Relaxed structures from a DFT study of O on C's site at the single Shockley stacking fault (3,1) on (0001) in SiC (P63mc); 4H polytype

They can include metastable forms, forms that only their symmetry keeps from distorting, and reference structures, such as a clean host or a free molecule. Many lattices were held, and may come from another functional. Learned potentials proposed many of the starting structures, and made any amorphous part.

A periodic cell with the fault and a point defect at one site (143 C, 1 O and 144 Si atoms), relaxed in r2SCAN:
288
Lattice="9.2277 -5.3276 0 0 10.6552 0 -1.538 -0.8879 30.2142" pbc="T T T"
Si 7.712 -2.681 0.002
Si 6.097 -0.016 0.004
Si 9.197 0.021 0
Si 4.594 2.646 0.002
Si 7.672 2.644 0.006
Si 3.107 5.348 0
Si 6.209 5.312 0.003
Si 1.539 7.952 0.003
Si 4.634 7.97 0.006
Si 2.928 -0.133 0.103
Si 0.155 10.527 0.1
C 1.539 2.62 1.819
C 4.618 -2.689 1.901
C 7.691 -2.687 1.895
C 6.147 -0.021 1.898
C 4.614 2.64 1.896
C 7.688 2.639 1.901
C -0.001 5.31 1.893
C 3.079 5.31 1.893
C 6.159 5.307 1.898
C 1.539 7.971 1.901
C -0.011 -0.039 1.964
C 3.091 -0.04 1.967
Si 7.686 -4.462 2.535
Si 3.082 -1.812 2.546
Si 6.152 -1.796 2.521
Si 1.539 0.854 2.527
Si 4.62 0.865 2.536
Si 7.686 0.866 2.522
Si 0.001 3.526 2.5
Si 3.077 3.526 2.5
Si 6.153 3.531 2.521
Si 1.539 6.196 2.521
Si 4.62 6.193 2.521
Si -0.004 8.844 2.545
C 7.686 -4.453 4.42
C 3.077 -1.802 4.426
C 6.153 -1.793 4.409
C 1.539 0.879 4.415
C 4.619 0.875 4.421
C 7.69 0.869 4.41
C 0.007 3.531 4.393
C 3.071 3.531 4.393
C 6.153 3.534 4.409
C 1.539 6.196 4.409
C 4.615 6.196 4.41
C 0.001 8.854 4.426
Si 6.15 -3.568 5.045
Si 1.539 -0.904 5.044
Si 4.616 -0.904 5.044
Si 7.693 -0.907 5.034
Si 0 1.761 5.042
Si 3.077 1.761 5.042
Si 6.155 1.76 5.045
Si 1.539 4.421 5.034
Si 4.612 4.42 5.034
Si 7.689 4.424 5.044
Si 0.001 7.081 5.046
Si 3.076 7.081 5.047
C 6.149 -3.565 6.937
C 1.538 -0.899 6.936
C 4.615 -0.901 6.936
C 7.692 -0.903 6.929
C -0.001 1.764 6.935
C 3.077 1.764 6.935
C 6.155 1.763 6.937
C 1.538 4.425 6.929
C 4.612 4.425 6.93
C 7.689 4.427 6.936
C 0.001 7.087 6.938
C 3.075 7.087 6.938
Si 7.689 -4.451 7.557
Si 3.076 -1.789 7.557
Si 6.153 -1.788 7.557
Si 1.538 0.877 7.557
Si 4.615 0.876 7.557
Si 7.691 0.873 7.558
Si 0.001 3.539 7.556
Si 3.076 3.539 7.556
Si 6.152 3.539 7.557
Si 1.538 6.2 7.558
Si 4.613 6.201 7.558
Si 0 8.866 7.557
C 7.69 -4.448 9.444
C 3.076 -1.785 9.444
C 6.153 -1.784 9.444
C 1.538 0.88 9.444
C 4.614 0.879 9.444
C 7.69 0.878 9.444
C 0 3.543 9.444
C 3.076 3.544 9.444
C 6.151 3.543 9.444
C 1.538 6.205 9.445
C 4.614 6.206 9.445
C 0 8.87 9.444
Si 4.614 -2.672 10.073
Si 7.69 -2.672 10.074
Si 0 -0.008 10.073
Si 3.076 -0.008 10.073
Si 6.152 -0.008 10.074
Si 1.538 2.656 10.074
Si 4.614 2.656 10.074
Si 7.69 2.655 10.073
Si 0 5.319 10.074
Si 3.076 5.319 10.075
Si 6.152 5.32 10.074
Si 1.538 7.983 10.073
C 4.614 -2.668 11.966
C 7.69 -2.668 11.967
C 0 -0.004 11.967
C 3.076 -0.004 11.967
C 6.152 -0.004 11.967
C 1.538 2.66 11.967
C 4.614 2.66 11.967
C 7.69 2.66 11.966
C 0 5.324 11.967
C 3.076 5.323 11.967
C 6.152 5.324 11.967
C 1.538 7.987 11.966
Si 7.69 -4.443 12.59
Si 3.076 -1.779 12.589
Si 6.152 -1.779 12.589
Si 1.538 0.885 12.589
Si 4.614 0.885 12.59
Si 7.69 0.885 12.589
Si 0 3.548 12.59
Si 3.076 3.548 12.59
Si 6.152 3.548 12.589
Si 1.538 6.212 12.59
Si 4.614 6.212 12.59
Si 0 8.876 12.589
C 7.69 -4.439 14.477
C 3.076 -1.775 14.477
C 6.152 -1.775 14.477
C 1.538 0.889 14.477
C 4.614 0.889 14.477
C 7.69 0.889 14.477
C 0 3.553 14.477
C 3.076 3.553 14.478
C 6.152 3.553 14.477
C 1.538 6.216 14.477
C 4.614 6.216 14.477
C 0 8.88 14.477
Si 6.152 -3.55 15.102
Si 1.538 -0.887 15.101
Si 4.614 -0.887 15.102
Si 7.69 -0.886 15.102
Si 0 1.777 15.102
Si 3.076 1.777 15.102
Si 6.152 1.778 15.101
Si 1.538 4.441 15.102
Si 4.614 4.441 15.102
Si 7.69 4.441 15.102
Si 0 7.105 15.102
Si 3.076 7.105 15.101
C 6.152 -3.547 16.99
C 1.538 -0.883 16.989
C 4.614 -0.883 16.989
C 7.69 -0.882 16.989
C 0 1.781 16.99
C 3.076 1.781 16.99
C 6.152 1.781 16.989
C 1.538 4.445 16.989
C 4.614 4.445 16.99
C 7.69 4.445 16.989
C 0 7.109 16.989
C 3.076 7.109 16.989
Si 4.614 -2.658 17.619
Si 7.69 -2.657 17.619
Si 0 0.006 17.619
Si 3.076 0.006 17.619
Si 6.152 0.007 17.618
Si 1.538 2.67 17.619
Si 4.614 2.67 17.619
Si 7.69 2.67 17.619
Si 0 5.334 17.618
Si 3.076 5.334 17.618
Si 6.152 5.333 17.619
Si 1.538 7.997 17.619
C 4.613 -2.654 19.511
C 7.69 -2.653 19.511
C 0 0.009 19.511
C 3.077 0.009 19.512
C 6.152 0.011 19.511
C 1.539 2.675 19.511
C 4.615 2.673 19.511
C 7.691 2.674 19.512
C 0 5.339 19.511
C 3.076 5.339 19.511
C 6.152 5.337 19.512
C 1.538 8.001 19.512
Si 6.151 -3.541 20.139
Si 1.539 -0.878 20.14
Si 4.616 -0.878 20.139
Si 7.69 -0.875 20.138
Si 0.001 1.787 20.138
Si 3.077 1.786 20.139
Si 6.153 1.787 20.142
Si 4.613 4.45 20.139
Si 7.69 4.449 20.14
Si 1.538 4.453 20.138
Si 0.001 7.115 20.142
Si 3.075 7.115 20.142
C 6.151 -3.538 22.031
C 1.539 -0.874 22.033
C 4.618 -0.875 22.031
C 7.69 -0.869 22.029
C 0.001 1.792 22.03
C 3.078 1.79 22.031
C 6.155 1.793 22.037
C 1.538 4.458 22.03
C 4.61 4.453 22.03
C 7.69 4.453 22.032
C 0.001 7.12 22.036
C 3.074 7.12 22.036
Si 7.689 -2.644 22.647
Si 3.081 0.012 22.65
Si 1.54 2.684 22.647
Si 6.147 5.339 22.65
Si 4.614 -2.649 22.658
Si 0 0.015 22.652
Si 6.153 0.017 22.658
Si 4.615 2.678 22.658
Si 7.693 2.681 22.664
Si 0 5.345 22.657
Si 3.076 5.345 22.658
Si 1.536 8.008 22.664
C 4.613 -2.648 24.547
C 7.686 -2.635 24.528
C 0 0.025 24.54
C 3.084 0.012 24.532
C 6.152 0.022 24.546
C 1.543 2.692 24.529
C 4.616 2.68 24.547
C 0.001 5.347 24.545
C 6.145 5.339 24.531
C 3.077 5.35 24.546
C 7.696 2.685 24.558
C 1.533 8.013 24.558
Si 7.671 -4.409 25.137
Si 1.557 0.918 25.138
Si 3.076 -1.76 25.181
Si 6.148 -1.753 25.171
Si 4.611 0.904 25.181
Si 7.691 0.905 25.183
Si 0 3.57 25.166
Si 3.081 3.575 25.171
Si 6.153 3.568 25.181
Si 1.538 6.233 25.183
Si 4.618 6.231 25.181
Si 0.001 8.91 25.192
C 7.659 -4.393 27.007
C 1.568 0.934 27.009
C 3.073 -1.765 27.076
C 6.142 -1.748 27.061
C 4.598 0.899 27.08
C 7.691 0.907 27.077
C 0 3.569 27.061
C 3.087 3.579 27.062
C 6.155 3.562 27.076
C 1.537 6.234 27.077
C 4.63 6.226 27.08
C 0.001 8.95 27.125
Si -0.001 0.135 27.546
Si 4.616 -2.653 27.7
Si 7.674 -2.629 27.674
Si 3.05 0.005 27.706
Si 6.139 0.019 27.7
Si 1.554 2.699 27.674
Si 4.613 2.674 27.7
Si 7.689 2.68 27.715
Si 0 5.34 27.699
Si 3.09 5.347 27.7
Si 6.179 5.333 27.706
Si 1.541 8.008 27.716
O -0.01 0.567 29.166
C 6.271 -5.357 29.601
C 4.62 -2.679 29.587
C 7.659 -2.61 29.567
C 2.958 -0.03 29.601
C 6.105 -0.004 29.586
C 4.609 2.649 29.586
C 7.681 2.596 29.591
C 1.569 2.716 29.567
C 0.001 5.308 29.586
C 3.124 5.322 29.586
C 1.551 7.921 29.591
Si -0.001 1.933 30.138

A periodic cell with the fault and a point defect at one site (143 C, 1 O and 144 Si atoms), relaxed in r2SCAN:
288
Lattice="9.2277 -5.3276 0 0 10.6552 0 -1.538 -0.8879 30.2142" pbc="T T T"
Si 7.658 -2.645 0.012
Si 9.206 0.046 0.007
Si 4.599 2.655 -0.003
Si 7.682 2.694 0.002
Si 3.045 5.32 0.003
Si 6.101 5.324 0.007
Si 1.539 8.011 -0.003
Si 1.425 2.78 0.105
Si 9.071 5.369 0.105
C 3.02 0.033 1.771
C 7.669 -2.651 1.907
C 4.592 -2.649 1.887
C -0.059 -0.001 1.95
C 6.129 0.012 1.887
C 1.51 2.717 1.95
C 4.588 2.68 1.889
C 7.666 2.679 1.896
C 3.051 5.342 1.896
C 6.117 5.34 1.902
C -0.027 5.353 1.902
C 1.512 8.007 1.889
Si 7.644 -4.424 2.548
Si 6.126 -1.76 2.518
Si 3.048 -1.739 2.473
Si 1.51 0.905 2.497
Si 4.569 0.895 2.473
Si 7.66 0.905 2.521
Si -0.036 3.584 2.548
Si 3.062 3.576 2.539
Si 6.124 3.564 2.52
Si 1.514 6.234 2.52
Si 4.585 6.234 2.521
Si -0.028 8.881 2.539
C 7.66 -4.425 4.424
C 3.053 -1.751 4.378
C 6.128 -1.761 4.406
C 1.518 0.9 4.392
C 4.582 0.896 4.378
C 7.665 0.901 4.408
C -0.027 3.571 4.424
C 3.06 3.569 4.418
C 6.129 3.565 4.407
C 1.516 6.23 4.407
C 4.59 6.232 4.408
C -0.022 8.885 4.418
Si 6.125 -3.535 5.045
Si 1.519 -0.874 5.03
Si 4.588 -0.872 5.025
Si 7.662 -0.873 5.045
Si -0.02 1.788 5.037
Si 3.055 1.786 5.03
Si 6.122 1.785 5.027
Si 7.667 4.449 5.043
Si 1.519 4.456 5.043
Si 4.595 4.456 5.043
Si -0.023 7.113 5.043
Si 3.053 7.125 5.027
C 6.133 -3.54 6.935
C 1.522 -0.878 6.926
C 4.595 -0.877 6.923
C 7.67 -0.877 6.935
C -0.015 1.785 6.93
C 3.06 1.785 6.925
C 6.131 1.784 6.924
C 7.673 4.448 6.933
C 1.523 4.451 6.933
C 4.599 4.452 6.934
C -0.018 7.111 6.934
C 3.058 7.118 6.924
Si 7.674 -4.43 7.554
Si 3.06 -1.764 7.551
Si 6.133 -1.764 7.555
Si 1.524 0.897 7.552
Si 4.597 0.897 7.551
Si 7.671 0.898 7.555
Si -0.016 3.562 7.554
Si 3.062 3.561 7.553
Si 6.135 3.56 7.554
Si 1.523 6.227 7.554
Si 4.596 6.228 7.554
Si -0.015 8.888 7.553
C 7.679 -4.433 9.441
C 3.065 -1.769 9.439
C 6.14 -1.768 9.441
C 1.528 0.894 9.439
C 4.603 0.894 9.439
C 7.678 0.895 9.441
C -0.011 3.558 9.441
C 3.065 3.558 9.44
C 6.141 3.557 9.441
C 1.528 6.223 9.441
C 4.602 6.223 9.441
C -0.01 8.886 9.44
Si 4.603 -2.657 10.072
Si 7.679 -2.657 10.071
Si -0.009 0.006 10.071
Si 3.066 0.006 10.071
Si 6.141 0.006 10.072
Si 1.528 2.669 10.071
Si 4.604 2.669 10.072
Si 7.681 2.67 10.072
Si -0.01 5.334 10.07
Si 3.066 5.333 10.072
Si 6.142 5.333 10.07
Si 1.529 7.998 10.071
C 4.61 -2.661 11.965
C 7.685 -2.661 11.964
C -0.004 0.003 11.964
C 3.072 0.003 11.964
C 6.148 0.003 11.965
C 1.534 2.666 11.964
C 4.61 2.667 11.965
C 7.686 2.667 11.965
C -0.004 5.331 11.964
C 3.072 5.33 11.965
C 6.147 5.331 11.964
C 1.534 7.995 11.964
Si 7.687 -4.437 12.588
Si 3.073 -1.773 12.589
Si 6.149 -1.773 12.589
Si 1.535 0.89 12.589
Si 4.611 0.89 12.589
Si 7.687 0.891 12.589
Si -0.003 3.554 12.588
Si 3.073 3.554 12.589
Si 6.149 3.554 12.588
Si 1.535 6.218 12.588
Si 4.611 6.218 12.588
Si -0.003 8.882 12.588
C 7.692 -4.44 14.475
C 3.078 -1.776 14.476
C 6.154 -1.777 14.476
C 1.54 0.887 14.476
C 4.616 0.887 14.476
C 7.692 0.887 14.476
C 0.003 3.551 14.475
C 3.078 3.551 14.476
C 6.154 3.551 14.476
C 1.541 6.215 14.476
C 4.616 6.215 14.476
C 0.003 8.879 14.476
Si 6.155 -3.553 15.101
Si 1.541 -0.889 15.102
Si 4.617 -0.889 15.102
Si 7.694 -0.889 15.102
Si 0.003 1.775 15.101
Si 3.079 1.775 15.102
Si 6.155 1.775 15.102
Si 1.541 4.439 15.102
Si 4.617 4.438 15.102
Si 7.693 4.438 15.101
Si 0.004 7.102 15.102
Si 3.079 7.102 15.102
C 6.161 -3.556 16.989
C 1.546 -0.892 16.99
C 4.623 -0.892 16.99
C 7.699 -0.893 16.989
C 0.008 1.772 16.989
C 3.085 1.772 16.99
C 6.16 1.771 16.99
C 1.547 4.436 16.99
C 4.623 4.435 16.989
C 7.698 4.435 16.989
C 0.008 7.099 16.989
C 3.085 7.099 16.989
Si 4.624 -2.669 17.62
Si 7.699 -2.669 17.62
Si 0.009 -0.005 17.62
Si 3.086 -0.005 17.62
Si 6.162 -0.005 17.62
Si 1.547 2.659 17.62
Si 4.624 2.659 17.62
Si 7.699 2.659 17.62
Si 0.009 5.323 17.62
Si 3.086 5.323 17.62
Si 6.162 5.323 17.62
Si 1.548 7.987 17.62
C 4.63 -2.672 19.512
C 7.705 -2.673 19.513
C 0.015 -0.008 19.513
C 3.092 -0.008 19.512
C 6.168 -0.009 19.513
C 1.552 2.656 19.513
C 4.629 2.657 19.513
C 7.704 2.656 19.512
C 0.015 5.319 19.513
C 3.092 5.319 19.512
C 6.168 5.32 19.513
C 1.553 7.983 19.512
Si 6.169 -3.561 20.145
Si 1.554 -0.896 20.141
Si 4.631 -0.897 20.141
Si 7.706 -0.899 20.144
Si 0.015 1.767 20.143
Si 3.092 1.768 20.141
Si 6.167 1.767 20.141
Si 1.555 4.433 20.141
Si 4.632 4.432 20.144
Si 7.705 4.432 20.143
Si 0.015 7.095 20.141
Si 3.093 7.095 20.14
C 6.175 -3.564 22.04
C 1.56 -0.9 22.032
C 4.637 -0.901 22.032
C 7.712 -0.905 22.039
C 0.021 1.764 22.036
C 3.097 1.766 22.033
C 6.171 1.762 22.033
C 1.56 4.431 22.033
C 4.641 4.43 22.039
C 7.711 4.428 22.036
C 0.02 7.091 22.033
C 3.1 7.091 22.032
Si 4.637 -2.676 22.66
Si 7.713 -2.683 22.672
Si 0.022 -0.012 22.659
Si 3.1 -0.013 22.653
Si 6.176 -0.015 22.659
Si 1.559 2.656 22.655
Si 4.636 2.653 22.659
Si 7.708 2.651 22.655
Si 0.021 5.315 22.659
Si 3.101 5.316 22.658
Si 6.18 5.318 22.672
Si 1.562 7.977 22.653
C 4.642 -2.679 24.548
C 0.035 -0.019 24.546
C 3.109 -0.015 24.535
C 6.182 -0.018 24.545
C 7.708 2.649 24.538
C 1.561 2.656 24.538
C 4.639 2.652 24.546
C 0.024 5.313 24.546
C 3.108 5.311 24.545
C 1.568 7.971 24.535
C 7.718 -2.691 24.568
C 6.19 5.318 24.568
Si 7.743 -4.47 25.226
Si 3.102 -1.79 25.17
Si 6.18 -1.794 25.184
Si 1.575 0.878 25.158
Si 4.647 0.875 25.168
Si 7.716 0.878 25.177
Si 0.023 3.537 25.181
Si 3.098 3.535 25.177
Si 6.176 3.54 25.181
Si 1.567 6.194 25.168
Si 4.644 6.202 25.184
Si 0.027 8.853 25.157
C 1.613 0.89 27.03
C 0.036 8.814 27.029
C 3.098 -1.788 27.065
C 6.182 -1.797 27.079
C 4.663 0.879 27.055
C 7.718 0.884 27.076
C 0.019 3.538 27.077
C 3.094 3.531 27.077
C 6.173 3.542 27.076
C 1.571 6.178 27.055
C 4.647 6.201 27.079
C 7.794 -4.499 27.163
Si 4.633 -2.675 27.694
Si 7.722 -2.688 27.717
Si 0.214 -0.123 27.736
Si 3.132 0.002 27.67
Si 6.185 -0.008 27.693
Si 1.547 2.64 27.69
Si 4.634 2.651 27.693
Si 7.715 2.668 27.69
Si 0.021 5.317 27.693
Si 3.1 5.304 27.693
Si 6.189 5.312 27.717
Si 1.565 7.943 27.67
C 4.602 -2.656 29.582
C 7.642 -2.6 29.601
C 3.139 0.016 29.551
C 6.16 0.036 29.581
C 1.479 2.608 29.591
C 4.598 2.669 29.584
C 7.709 2.744 29.591
C -0.012 5.34 29.584
C 3.048 5.304 29.582
C 6.073 5.337 29.601
C 1.556 7.93 29.551
Si 1.57 -0.906 29.975
O -0.524 0.304 29.986
Si 4.625 -0.875 30.211
Si 3.071 7.089 30.211

A periodic cell with the fault and a point defect at one site (143 C, 1 O and 144 Si atoms), relaxed in r2SCAN:
288
Lattice="9.2277 -5.3276 0 0 10.6552 0 -1.538 -0.8879 30.2142" pbc="T T T"
C 4.614 -2.663 1.894
C 7.711 -2.695 1.895
C 3.039 -0.002 1.894
C 6.152 0.001 1.892
C 1.517 2.633 1.894
C 4.614 2.664 1.894
C 7.706 2.698 1.896
C 0 5.328 1.894
C 3.076 5.328 1.892
C 6.189 5.325 1.895
C 1.521 8.025 1.896
Si 3.078 -1.777 2.523
Si 6.156 -1.783 2.519
O -0.002 -0.004 2.515
Si 4.606 0.889 2.519
Si 7.695 0.895 2.519
Si 3.072 3.545 2.519
Si 0 3.554 2.523
Si 6.15 3.551 2.523
Si 1.534 6.222 2.519
Si 4.622 6.217 2.519
Si 7.665 -4.426 2.588
Si 1.562 0.901 2.586
Si 0 8.85 2.591
C 3.076 -1.775 4.413
C 6.151 -1.776 4.411
C 4.614 0.889 4.41
C 7.691 0.888 4.411
C 0 3.551 4.413
C 3.076 3.551 4.41
C 6.152 3.552 4.414
C 1.537 6.216 4.411
C 4.614 6.217 4.41
C 7.671 -4.429 4.454
C 1.556 0.898 4.452
C 0 8.857 4.455
Si 4.615 -0.886 5.043
Si 7.688 -0.888 5.043
Si 6.153 1.775 5.043
Si 1.54 4.439 5.043
Si 4.613 4.441 5.043
Si 3.075 7.102 5.043
Si 6.138 -3.544 5.064
Si 1.543 -0.891 5.067
Si 0 1.781 5.066
Si 3.089 1.784 5.063
Si 7.685 4.437 5.067
Si 0 7.088 5.065
C 4.614 -0.886 6.937
C 7.688 -0.889 6.937
C 3.082 1.78 6.95
C 6.153 1.775 6.937
C 1.539 4.439 6.937
C 4.614 4.441 6.937
C 3.074 7.103 6.937
C 6.145 -3.548 6.95
C 1.539 -0.889 6.951
C 0 1.778 6.95
C 7.688 4.439 6.95
C 0 7.096 6.951
Si 7.687 -4.438 7.57
Si 3.078 -1.777 7.566
Si 6.15 -1.773 7.567
Si 1.541 0.89 7.57
Si 4.617 0.888 7.567
Si 7.688 0.885 7.567
Si 0 3.555 7.566
Si 3.078 3.554 7.567
Si 6.149 3.551 7.566
Si 1.539 6.213 7.567
Si 4.611 6.216 7.567
Si 0 8.876 7.57
C 3.077 -1.777 9.45
C 0 3.553 9.45
C 6.15 3.551 9.45
C 7.689 -4.439 9.452
C 6.152 -1.774 9.451
C 1.539 0.888 9.452
C 4.615 0.887 9.451
C 7.688 0.887 9.451
C 3.076 3.553 9.451
C 1.539 6.215 9.451
C 4.612 6.215 9.451
C 0 8.878 9.452
Si 4.614 -2.664 10.081
Si 7.69 -2.663 10.081
Si 0 0 10.081
Si 3.077 0 10.081
Si 6.152 0 10.083
Si 1.538 2.665 10.081
Si 4.613 2.663 10.081
Si 7.689 2.663 10.081
Si 0 5.328 10.081
Si 3.076 5.328 10.083
Si 6.151 5.327 10.081
Si 1.539 7.991 10.081
C 4.614 -2.664 11.971
C 7.69 -2.663 11.971
C 0 0 11.971
C 3.076 0 11.971
C 6.152 0 11.972
C 1.538 2.664 11.971
C 4.614 2.664 11.971
C 7.69 2.664 11.971
C 0 5.328 11.971
C 3.076 5.328 11.972
C 6.152 5.328 11.971
C 1.538 7.991 11.971
Si 7.69 -4.439 12.594
Si 3.076 -1.776 12.595
Si 6.152 -1.776 12.595
Si 1.538 0.888 12.594
Si 4.614 0.888 12.595
Si 7.69 0.888 12.595
Si 0 3.552 12.595
Si 3.076 3.552 12.595
Si 6.152 3.552 12.595
Si 1.538 6.216 12.595
Si 4.614 6.216 12.595
Si 0 8.879 12.594
C 7.69 -4.44 14.479
C 3.076 -1.776 14.479
C 6.152 -1.776 14.479
C 1.538 0.888 14.478
C 4.614 0.888 14.479
C 7.69 0.888 14.479
C 0 3.552 14.479
C 3.076 3.552 14.479
C 6.152 3.552 14.479
C 1.538 6.216 14.479
C 4.614 6.216 14.479
C 0 8.879 14.479
Si 6.152 -3.552 15.104
Si 1.538 -0.888 15.104
Si 4.614 -0.888 15.105
Si 7.69 -0.888 15.104
Si 0 1.776 15.104
Si 3.076 1.776 15.104
Si 6.152 1.776 15.105
Si 1.538 4.44 15.104
Si 4.614 4.44 15.105
Si 7.69 4.44 15.104
Si 0 7.104 15.105
Si 3.076 7.104 15.104
C 6.152 -3.552 16.989
C 1.538 -0.888 16.988
C 4.614 -0.888 16.989
C 7.69 -0.888 16.988
C 0 1.776 16.988
C 3.076 1.776 16.988
C 6.152 1.776 16.989
C 1.538 4.44 16.988
C 4.614 4.44 16.989
C 7.69 4.44 16.989
C 0 7.104 16.989
C 3.076 7.104 16.988
Si 4.614 -2.664 17.619
Si 7.69 -2.664 17.619
Si 0 0 17.619
Si 3.076 0 17.619
Si 6.152 0 17.619
Si 1.538 2.664 17.619
Si 4.614 2.664 17.619
Si 7.69 2.664 17.619
Si 0 5.328 17.619
Si 3.076 5.328 17.619
Si 6.152 5.328 17.619
Si 1.538 7.992 17.619
C 4.614 -2.664 19.508
C 7.69 -2.663 19.508
C 0 0 19.508
C 3.076 0 19.507
C 6.152 0.001 19.507
C 1.538 2.664 19.507
C 4.614 2.664 19.508
C 7.69 2.664 19.508
C 0 5.328 19.508
C 3.076 5.328 19.508
C 6.152 5.328 19.508
C 1.538 7.992 19.508
Si 6.152 -3.551 20.138
Si 1.538 -0.888 20.138
Si 4.614 -0.888 20.136
Si 7.69 -0.887 20.137
Si 0 1.776 20.138
Si 3.076 1.776 20.137
Si 6.152 1.776 20.138
Si 1.538 4.44 20.136
Si 4.614 4.44 20.138
Si 7.69 4.44 20.138
Si 0.001 7.104 20.138
Si 3.076 7.104 20.137
C 6.152 -3.55 22.027
C 1.539 -0.888 22.027
C 4.614 -0.887 22.024
C 7.69 -0.886 22.027
C 0 1.777 22.027
C 3.076 1.776 22.027
C 6.152 1.776 22.027
C 1.538 4.44 22.024
C 4.614 4.44 22.027
C 7.69 4.44 22.027
C 0.001 7.104 22.027
C 3.077 7.104 22.027
Si 4.614 -2.661 22.651
Si 7.69 -2.661 22.651
Si 0.001 0.001 22.651
Si 3.078 0 22.65
Si 6.151 0 22.65
Si 1.538 2.666 22.65
Si 4.613 2.664 22.651
Si 7.69 2.664 22.651
Si 0.002 5.327 22.65
Si 3.075 5.327 22.65
Si 6.152 5.328 22.651
Si 1.54 7.991 22.651
C 4.614 -2.66 24.534
C 7.691 -2.66 24.535
C 0.003 0.002 24.534
C 3.08 -0.001 24.533
C 6.15 -0.001 24.534
C 1.539 2.668 24.534
C 4.612 2.663 24.536
C 7.691 2.662 24.534
C 0.003 5.326 24.534
C 3.074 5.327 24.534
C 6.15 5.33 24.534
C 1.541 7.991 24.535
Si 7.69 -4.436 25.162
Si 3.077 -1.775 25.169
Si 6.152 -1.775 25.169
Si 1.546 0.893 25.16
Si 4.615 0.888 25.169
Si 7.69 0.881 25.161
Si 0.001 3.552 25.169
Si 3.077 3.553 25.169
Si 6.15 3.551 25.162
Si 1.538 6.216 25.169
Si 4.607 6.22 25.16
Si 0.003 8.879 25.162
C 7.69 -4.434 27.048
C 1.552 0.896 27.04
C 7.69 0.875 27.041
C 6.149 3.551 27.048
C 4.602 6.224 27.041
C 0.005 8.878 27.048
C 3.075 -1.773 27.066
C 6.151 -1.776 27.066
C 4.617 0.889 27.066
C 0.002 3.551 27.066
C 3.077 3.555 27.066
C 1.536 6.216 27.066
Si 4.613 -2.666 27.684
Si 7.69 -2.667 27.684
Si 0.006 0.004 27.657
Si 3.075 0.004 27.684
Si 6.156 0.001 27.684
Si 1.54 2.662 27.684
Si 4.618 2.667 27.685
Si 7.691 2.66 27.659
Si -0.003 5.329 27.684
Si 3.078 5.331 27.684
Si 6.148 5.332 27.658
Si 1.535 7.995 27.684
C 0.034 0.02 29.51
C 7.69 2.63 29.514
C 6.121 5.347 29.512
C 4.614 -2.663 29.582
C 7.69 -2.67 29.582
C 3.077 0.002 29.581
C 6.153 0.001 29.582
C 1.54 2.665 29.581
C 4.62 2.668 29.582
C 0 5.328 29.582
C 3.076 5.33 29.582
C 1.533 7.996 29.582
Si 7.692 4.444 30.047
Si 6.15 -3.571 30.194
Si 3.074 -3.549 30.204
Si 1.522 -0.875 30.193
Si 4.615 -0.887 30.201
Si 0.003 1.757 30.193
Si 3.079 1.778 30.204
Si 6.171 1.786 30.194
Si -1.537 4.437 30.204
Si 1.539 4.441 30.201
Si 4.631 4.452 30.194
Si -0.018 7.113 30.194
